Compound & Space group & Method & Width of the hyperbolic region [eV] & Average interband ε₂ between 800 and 2500 nm \\
\hline
SnAl$_{3}$Pd$_{4}$La$_{2}$ & P$\bar{4}$m2, No. 115 & r²SCAN & 0.00 & 42 \\